According to r2SCAN, In solute atom at the [1-10]-axis Σ3 symmetric tilt CSL boundary on the (111) plane of bcc Mo (one impurity atom per 0.69 nm²) (remark: not checked against measurements) has an E_seg^FS (substitutional site in bulk Mo → as-cleaved surface site, negative = bound) of -2.26 eV.